{"compound": "α-Al2O3", "system": "Pb at the Al position, charge +1, atom: O with 3 Al at 1.84 to 2.00 Å and 1 Pb at 2.03 Å, 2.0 Å from the defect", "method": "r2SCAN ΔSCF", "remark": "such values missed their lab check", "O 1s core-level shift relative to the perfect crystal [eV]": 0.69, "initial-state O 1s binding-energy shift with respect to the pristine crystal [eV]": 1.31, "ΔEB(O 1s) due to final-state effects (vs. the pristine host) [eV]": -0.62}
{"compound": "Ru(0001) surface with a monolayer of hydrogen adsorbed at fcc hollow sites", "system": "O atom (in C4H10AlO; bonded to C and Al, and to Ru of the surface) of reacted AlMe2(OiPr) (split into C4H10AlO (on Ru) and CH4 (with H from the slab, with no bond to the surface)), coverage = 0.99/nm2", "method": "PBEsol ΔSCF on r2SCAN+rVV10 geometries", "remark": "not checked against measurements; other products may be lower", "core-level O 1s binding-energy shift (relative to O bonded to C and Al in gaseous AlMe2(OiPr), after adding the adsorbate-free surface's work function) [eV]": -1.00}
{"compound": "m-phase HfO2(010) film between TiN(001) contacts with 7.5 added oxygen atoms per square nanometer", "system": "O atom (bonded to 3 Hf at 1.99 to 2.23 Å; 2.2 Å from the defect's centre; 3.8 Å into the monoclinic HfO2(010) from the electrode's outer plane) at an O vacancy (1.6 Å into the monoclinic HfO2(010) from the electrode's outer plane) in a stack", "method": "LAK ΔSCF on r2SCAN geometries", "remark": "atoms' shifts narrowly missed their lab check; one small model of the interface; a lower structure may be missing; the shift's zero is unsure by a few tenths of an eV", "O 1s core-level shift relative to the mean binding energy 3 to 5.5 Å from the metal in defect-free monoclinic HfO2(010) [eV]": 0.37}
{"compound": "atomistic model 2 of the all-amorphous SiO2-on-InGaZnO4 stack", "system": "O atom (bonded to 1 Ga at 1.96 Å, 2 Zn at 1.98 to 2.12 Å and 1 In at 2.09 Å; 2.9 Å from the defect's centre; 2.8 Å into the amorphous InGaZnO4 from the interface) at an O vacancy with added 2 F (charge 0; 2.0 Å into the amorphous InGaZnO4 from the interface) in a stack", "method": "HSE06 ΔSCF", "remark": "atoms' shifts narrowly missed their lab check; one small model of the interface", "O 1s binding energy shift relative to the average inside the defect-free amorphous InGaZnO4 [eV]": -0.40}
{"compound": "amorphous Al2O3 film on amorphous In3GaZn2O8", "system": "O atom (bonded to 1 H at 1.02 Å and 2 Al at 1.75 to 1.81 Å; bonded to the added H; 3.6 Å into the amorphous Al2O3 from the interface) at interstitial H (charge +1; 4.1 Å into the amorphous Al2O3 from the interface) in a stack", "method": "HSE06 ΔSCF", "remark": "atoms' shifts narrowly missed their lab check; one small model of the interface; includes a wider rearrangement of the stack", "O 1s binding energy shift with respect to the same atom without the defect [eV]": 1.64}
{"compound": "amorphous phase of In-Ga-Zn-O with 1:2:1 cation stoichiometry", "system": "O atom (neighbours In at 2.07 Å (which has 6 O), In at 2.09 Å (6 O), In at 2.12 Å (5 O)), pristine, quenched model 1", "method": "r2SCAN ΔSCF", "remark": "not checked against measurements; a learned potential made the glass", "O 1s XPS binding energy shift vs. the mean over O atoms in the defect-free film [eV]": -0.84}
{"compound": "layer of SiO2 on top of Si3N4", "system": "O atom (bonded to 2 Si at 1.59 to 1.61 Å with an angle of 134°; 4.1 Å from the defect's centre; 0.7 Å into the amorphous SiO2 from the interface) at an O vacancy (charge 0; 2.7 Å into the amorphous SiO2 from the interface) in a stack", "method": "HSE06 ΔSCF", "remark": "atoms' shifts narrowly missed their lab check; one small model of the interface", "O 1s binding energy shift relative to the average inside the defect-free amorphous SiO2 [eV]": -0.40}
{"compound": "amorphous HfO2 film on amorphous SiO2", "system": "O atom (bonded to 3 Hf at 2.04 to 2.09 Å; 2.2 Å from the defect's centre; 5.2 Å into the amorphous HfO2 from the interface) at an O vacancy (charge +1; spin moment 1 μB; 5.5 Å into the amorphous HfO2 from the interface) in a stack", "method": "r2SCAN ΔSCF on HSE06 geometries", "remark": "atoms' shifts narrowly missed their lab check; one small model of the interface; the mean of any spin-split line", "O 1s binding energy shift with respect to the same atom without the defect [eV]": 0.35}
{"compound": "SiO2 on strained Si0.75Ge0.25(001) lattice-matched in plane to Si", "system": "O atom (bonded to 2 Si at 1.61 Å with an angle of 157°; 3.5 Å from the defect's centre; 2.2 Å into the amorphous SiO2 from the interface) at a Si dangling bond (backed by three Si) with As in place of the Si (charge 0; 0.6 Å into the Si0.75Ge0.25 from the interface) in a stack", "method": "HSE06 ΔSCF", "remark": "atoms' shifts narrowly missed their lab check; one small model of the interface; the alloy is an ordered stand-in", "O 1s binding energy shift relative to the average inside the defect-free amorphous SiO2 [eV]": -0.14}
{"compound": "amorphous InGaZnO4 (a-InGaZnO4)", "system": "O atom (of a hydroxyl; neighbours Ga at 1.89 Å (which has 5 O), In at 2.08 Å (5 O); H at 1.013 Å; 1.01 Å from the defect) at interstitial H (charge +1; as a hydroxyl; nearest metals Ga at 2.5 Å, In at 2.6 Å, In at 2.7 Å, In at 2.9 Å and Ga at 2.9 Å)", "method": "LAK ΔSCF on r2SCAN geometries", "remark": "a learned potential made the glass; includes a lasting rearrangement of the glass; without the cell's charged background, about 0.2 eV higher per unit of positive charge", "O 1s XPS binding energy shift vs. the mean over O atoms in the defect-free film [eV]": 1.08}
{"compound": "amorphous Al2O3 on monolayer MoS2", "system": "O atom (bonded to 1 H at 0.96 Å and 2 Al at 1.82 to 1.88 Å; 0.5 Å from the defect's centre; 1.9 Å into the amorphous Al2O3 from the interface) at an O dangling bond (backed by two Al) with added H (charge 0; 1.7 Å into the amorphous Al2O3 from the interface) in a stack", "method": "HSE06 ΔSCF on HSE06+D3(BJ) geometries", "remark": "atoms' shifts narrowly missed their lab check; one small model of the interface; includes a wider rearrangement of the stack", "O 1s binding energy shift with respect to the same atom without the defect [eV]": -0.11}
{"compound": "MgO", "system": "F–H defect pair (F_{O}–H_{i}), charge 0, atom: O with 6 Mg at 2.03 to 2.16 Å, 2.3 Å from the defect", "method": "HSE06 ΔSCF on r2SCAN geometries", "remark": "such values missed their lab check", "O 1s core-level shift relative to the perfect crystal [eV]": -0.32}
{"compound": "amorphous In-Ga-Zn oxide (In:Ga:Zn = 10:1:1)", "system": "O atom (neighbours Zn at 1.99 Å (which has 5 O), In at 2.00 Å (5 O), In at 2.05 Å (5 O)), defect-free, quenched sample 2", "method": "HSE06 ΔSCF on r2SCAN geometries", "remark": "not checked against measurements; a learned potential made the glass", "O 1s XPS binding energy shift vs. the mean over O atoms in the defect-free film [eV]": -0.20}
{"compound": "α-cristobalite SiO2(101) surface with 2.4 OSi(CH3)3 and 2.4 OH groups per nm²", "system": "O atom (in O2; bonded to O, and to C of the surface; accepting an H bond from O) of reacted O2 (turned into CH3O2 (with CH3 from the slab, on Si)), coverage = 0.61/nm2", "method": "PBEsol ΔSCF on r2SCAN+rVV10 geometries", "remark": "not checked against measurements; one of several forms of this termination; other products may be lower; less sure, as electrons probably drifted into a level that the hole pulls down", "ΔBE(O 1s) vs. gas-phase H2O (reference O bonded to 2 H) [eV]": -0.85}
{"compound": "amorphous phase of In-Ga-Zn-O with 3:1:2 cation stoichiometry", "system": "O atom (of a hydroxyl; neighbours In at 2.13 Å (which has 5 O), In at 2.16 Å (6 O); H at 0.973 Å; 0.97 Å from the defect) at interstitial H (charge +1; as a hydroxyl; nearest metals In at 2.6 Å, In at 2.7 Å, Ga at 2.9 Å, In at 3.0 Å and Ga at 3.1 Å)", "method": "LAK ΔSCF on r2SCAN geometries", "remark": "a learned potential made the glass; without the cell's charged background, about 0.2 eV higher per unit of positive charge", "O 1s XPS binding energy shift vs. the mean over O atoms in the defect-free film [eV]": 1.99}
{"compound": "amorphous phase of In-Ga-Zn-O with 2:1:2 cation stoichiometry", "system": "O atom (neighbours Ga at 1.83 Å (which has 4 O), Ga at 1.86 Å (5 O), Zn at 2.11 Å (5 O); 3.39 Å from the defect) at an O vacancy (charge 0; the missing O was bonded to 2 In and 2 Zn; nearest metals In at 2.0 Å, In at 2.2 Å, Zn at 2.6 Å, Zn at 3.1 Å and In at 3.7 Å)", "method": "LAK ΔSCF on r2SCAN geometries", "remark": "not checked against measurements; a learned potential made the glass; it may ionize in a larger cell", "O 1s XPS binding energy shift vs. the mean over O atoms in the defect-free film [eV]": -0.12}